With r2SCAN, we obtain for 3C-SiC (F-43m) with B on 0.926% of the Si sites (4.5×10²⁰ cm⁻³) (periodic array of neutral dopants, at the undoped r2SCAN lattice, site symmetry -43m) (remark: not checked against measurements) a mean nearest-neighbor distance of B of 1.767 Å, a displacement of B from the lattice site of 0.00 Å and a mean nearest-neighbor distance of the replaced atom in the undoped host of 1.887 Å.
With B3LYP-D4/C-PCM, we obtain for the aqueous cleavage of the Si-Si bond of SiH2(OH)-SiH3 (a cluster model of silicon) by OH⁻ (3 further explicit waters, etchant at 1 mol/L, associative path) (remark: this method missed its lab check) a Gibbs energy rise at 25 °C (between the two points that set ωB97M-V's barrier) of 58.2 kJ/mol.
Calculations on the reaction O-H* + Hf(NO3)4 → O-Hf(NO3)3* + HNO3 on Cu₂O(100) slab with 5.6 bridge-bonded OH per nm² (native Cu oxide model) (1.43 nm² cell) with r²SCAN+rVV10 (remark: not checked against measurements) yield a reaction energy (from the separated reactants to the adsorbed products) of -1.35 eV, a reaction energy (from the separated reactants to the separated products) of -0.72 eV and a desorption energy of the gaseous product of 0.63 eV.
With RPBE-D3//r²SCAN+rVV10, we obtain for SiH2(NHtBu)2 adsorbed on Si0.5Ge0.5(100)-(2×1), with one Cl on each dimer atom (coverage 0.41 per nm², intact) (remark: not checked against measurements; one random arrangement of the alloy) an adsorption energy (negative if bound) of -0.46 eV.
With transition-state theory on rev-vdW-DF2//r²SCAN+rVV10, we obtain for (cyclopentadienyl)tris(dimethylamido)hafnium adsorbed on a full inhibitor layer of 1,3-dimethylimidazol-2-ylidene (bound by IMe → C5H7N2* + ½ H2; 3.4 per nm²), less one molecule per cell, on bare Cu(111) (1.48 nm² cell) (remark: not checked against measurements; with estimated vibrations) a Arrhenius activation energy of molecular desorption (250 °C) of 0.65 eV, a log10 of the rate constant of molecular desorption in s⁻¹ (150 °C) of 11.3 and a log10 of the rate constant of molecular desorption in s⁻¹ (250 °C) of 12.8.
With DD-r²SCAN + one-dimensional multiphonon theory with HSE06 coupling, we obtain for the C_Si–Hᵢ pair in β-N₄Si₃ (net spin 0 μB at charge +1 and 1 μB at charge 0) (remark: one charge is never the lowest (negative U); one vibration describes it poorly; such values missed their lab check badly, and real capture can be far faster) a direct multiphonon capture cross-section at 300 K (hole capture at charge 0) of 3e-22 cm².
Calculations on NH₃-covered Mo(110) (1.12 nm² cell) with rev-vdW-DF2 yield a work function (7.1 per nm²) of 2.36 eV and a mean Bader charge per adsorbate (7.1 per nm²) of -0.10 e.
Calculations on the second transition state in the aqueous oxidation of the Si-Si bond of SiH(OSiH3)(SiH3)-SiH3 (a cluster model of silicon's native oxide) by HO2⁻ (3 further explicit waters, etchant at 1 mol/L, multistep oxidation; at this point: Si-O forms, Si-Si breaks, O-O breaks and H transfer) with ωB97M-V/SMD//B3LYP-D4 yield a Si-Si Wiberg bond order (bond to the leaving group) of 0.69, an intrinsic atomic orbital charge on the central Si of 0.88 e and an intrinsic atomic orbital charge on the leaving Si of 0.27 e.
With PBEsol, we obtain for nisbite (NiSb₂) (r2SCAN structure, axes c < a < b) a product ρλ of resistivity and mean free path (constant mean free path, along a) of 13.2 ×10⁻¹⁶ Ω m², a product ρλ of resistivity and mean free path (constant mean free path, along b) of 16.4 ×10⁻¹⁶ Ω m², a product ρλ of resistivity and mean free path (constant mean free path, along c) of 12.2 ×10⁻¹⁶ Ω m² and a product ρλ of resistivity and mean free path (constant mean free path, from the conductivity's mean over directions) of 13.7 ×10⁻¹⁶ Ω m².
With HSE06 on r²SCAN geometries, we obtain for an O atom (bonded to 2 In, 1 Ga and 1 Zn; 3.45 Å from the defect) at an O vacancy (charge 0; the missing O was bonded to 3 In and 1 Zn; nearest metals In at 1.9 Å, In at 2.0 Å, In at 2.4 Å, Zn at 2.7 Å and Ga at 3.6 Å) in a-InGaZnO (In:Ga:Zn = 4:1:1) (remark: such values missed their lab check; a learned potential made the glass; it may ionize in a larger cell) a quadrupole coupling C_Q of ¹⁷O of 1.34 MHz.
Calculations on cyclo[C(CHCH₂)CCCHCH]_ads → cyclo[C(CHCH)CCCHCH]_ads + H_ads at the ruthenium (101̄5) surface with harmonic transition-state theory on RPBE//rev-vdW-DF2 yield a log10 of the forward rate constant in s⁻¹ (200 °C) of 3.5, a log10 of the forward rate constant in s⁻¹ (300 °C) of 5.1, a log10 of the forward rate constant in s⁻¹ (400 °C) of 6.2 and a log10 of the backward rate constant in s⁻¹ (300 °C, per site at unit coverages) of 5.8.
Calculations on the reaction O-H* + MoO2Cl2 → O-MoO2Cl* + HCl at a full inhibitor layer of butanal (bound by butanal + H* → C4H9O*; 3.0 per nm²), less one molecule per cell, on hydroxylated (1̄11) surface of monoclinic ZrO₂, with 4.5 bridging OH groups per nm² (1.33 nm² cell) with r²SCAN+rVV10 (remark: not checked against measurements; other bonds change too) yield a reaction energy (from the separated reactants to the separated products) of -0.84 eV.
With RPBE ΔSCF on r²SCAN+rVV10 geometries, we obtain for a surface Ti atom (bonded to 3 O, and to 3 F and Mo of the adsorbate; 1.0 Å above the adsorbate-free surface's top heavy atom) beside intact adsorbed MoF6 on TiN(111), with a full layer of O in the places of the next N, and H on one O in three (coverage 1.08 per nm²) (remark: its lab check passed, but had no case like this; an idealized termination; may be in another magnetic state; its calibration, in a metal, may not carry over; a bond of the surface opens) a core-level Ti 2p3/2 binding energy (from the Fermi level, calibrated to one measured line) of 455.03 eV.
Calculations on a CsCl-type RuAl bicrystal with Si-for-Al substitution at its Σ5 (210)[001] symmetric tilt boundary (2.51 solute atoms per nm²) with LAK + Landauer transport (remark: the same calculation in r2SCAN missed its lab check on pure metals' clean boundaries; may not be converged) yield a specific resistance added to the clean boundary's of 0.29 fΩ m², a specific resistance of 2.24 fΩ m², a mean electron reflection probability of 74.9 % and a Landauer conductance per area of 0.3345 ×10¹⁵ S/m².
With PBE0-D3(BJ), we obtain for the gas-phase reaction InMe2(OtBu) → InMe2(OH) + Me2C=CH2 a magnitude of the transition state's imaginary frequency of 1469 cm-1, a C-H distance in the transition state (breaking bond) of 1.541 Å, a O-C distance in the transition state (breaking bond) of 1.712 Å and a O-H distance in the transition state (forming bond) of 1.132 Å.
Calculations on the aqueous cleavage of the Si-H bond of SiH(GeH3)2-H (a cluster model of SiGe) by HF (3 further explicit waters, etchant at 1 mol/L, associative path) with ωB97M-V/SMD//B3LYP-D4 (remark: this method missed its lab check; the change with temperature is unreliable) yield a Gibbs energy barrier at 80 °C (largest rise from the reactants or any minimum reached first) of 95.5 kJ/mol and a log10 of the Eyring rate per bond in s⁻¹ (80 °C, 1 mol/L of etchant) of -1.3.
With r²SCAN ΔSCF on r²SCAN+rVV10 geometries, we obtain for an O atom (bonded to H and C, and to Ti of the surface) of intact adsorbed MeOH on clean anatase TiO₂(101) (coverage 0.86 per nm²) a core-level O 1s binding energy (from the vacuum level of the adsorbate-free surface, calibrated to one measured line) of 539.22 eV, a core-level O 1s binding-energy shift (relative to the substrate's own line) of 3.64 eV, an initial-state part of the O 1s shift (relative to the substrate's own line) of 1.41 eV and a final-state (screening) part of the O 1s shift (relative to the substrate's own line) of 2.23 eV.
Calculations on Zr_Bi in BiSbTe₃ in P2/m (an ordered alloy, with the pure elements as reservoirs) with rev-vdW-DF2 with HSE06 band edges (remark: an unsure finite-size correction; not checked against measurements) yield a formation energy with Fermi level in mid gap of -1.55 eV and a most stable charge with Fermi level in mid gap of 1 e.
With r²SCAN-D4/SMD//B3LYP-D4, we obtain for the wet-chemical oxidation of the Ge-Ge bond in a GeF₃-GeH₃ cluster representing germanium by aqueous PAA (peracetic acid) (3 further explicit waters, etchant at 1 mol/L, multistep oxidation) (remark: this method missed its lab check; no saddle was found, so a constrained structure stands in for it) a Gibbs energy of the third transition state relative to the separated reactants (Ge-O forms, 25 °C) of 23.7 kJ/mol.
With r²SCAN+rVV10, we obtain for polar o-ZrO₂ with 12.5% of the cations replaced by Ti (stress-free, one quasi-random Zr28Ti4O64 cell, uniform polarization reversal through the tetragonal structure) a mean travel of the anions relative to the cations of 0.550 Å and an effective charge of an anion over its travel of -1.97 e.
With r2SCAN, we obtain for an In atom (bonded to 5 O; to 6 O without the defect; 3.58 Å from the defect) at an O vacancy holding one H (charge +1; as H on metal; the missing O was bonded to 4 Zn; nearest metals Zn at 2.0 Å, Zn at 2.0 Å, Zn at 2.0 Å, Zn at 3.0 Å and Zn at 3.4 Å) in a-InGaZnO (In:Ga:Zn = 1:1:4) (remark: such values missed their lab check, which had only other elements; a learned potential made the glass) a quadrupole coupling C_Q of ¹¹⁵In of -187 MHz and a field-gradient asymmetry η of 0.71.
Calculations on SiF2 adsorbed on bare NiSi(010), in the setting Pnma, whose b is the shortest axis (coverage 0.89 per nm², intact) with vdW-DF2 (remark: the thin slab distorts; the surface is metastable, as it has a lower form; at best metastable, as a reacted form is lower in r2SCAN+rVV10) yield a shortest bond from adsorbate Si to surface Si of 2.38 Å.
Calculations on an O atom (bonded to H and C) of intact adsorbed EtCOOH on (111)-oriented CoSi₂ with a bare surface ending in the atomic planes Si, Co, Si (coverage 0.91 per nm²) with r²SCAN ΔSCF on r²SCAN+rVV10 geometries (remark: not checked against measurements; at best metastable, as a reacted form is lower) yield a core-level O 1s binding-energy shift (relative to O bonded to H and C in gaseous EtCOOH, after adding the adsorbate-free surface's work function) of -1.27 eV, an initial-state part of the O 1s shift (relative to O bonded to H and C in gaseous EtCOOH, after adding the adsorbate-free surface's work function) of 2.02 eV and a final-state (screening) part of the O 1s shift (relative to O bonded to H and C in gaseous EtCOOH, after adding the adsorbate-free surface's work function) of -3.29 eV.
With r2SCAN, we obtain for an O atom (bonded to 2 In and 2 Zn; 2.65 Å from the defect) at an O vacancy holding two H (charge +2; as one H on metal and a hydroxyl; the missing O was bonded to 1 In and 3 Zn; nearest metals Zn at 2.0 Å, Zn at 2.0 Å, In at 2.1 Å, Zn at 2.4 Å and Zn at 3.6 Å) in a-InGaZnO (In:Ga:Zn = 1:1:2) (remark: such values missed their lab check; a learned potential made the glass) a quadrupole coupling C_Q of ¹⁷O of 2.62 MHz and a field-gradient asymmetry η of 0.60.